| Compound | Symmetry | Functional | Result |
|---|---|---|---|
| Ga2InP2As | P3m1 | MACE-MPA-0 (machine-learned potential) | frequency of the lowest Γ-point optical mode (negative values denote imaginary frequencies) 57.86 1/cm |
| AlGa2LuO6 | R3 | DFT (PBE) | average electron effective mass 0.32 m_0 |